DFT results

Within RPBE at r2SCAN's lattice, the N–Mg complex (N_O–Mg_Al) in rhombohedral AlLaO3 (charge +4, C1 symmetry, local vibrational mode: the 2nd highest of 4 found about its light atoms, mainly a stretch of O-N) (remark: its lab check passed, but had no case like this) is found to have a harmonic vibrational wavenumber of 1038 cm⁻¹.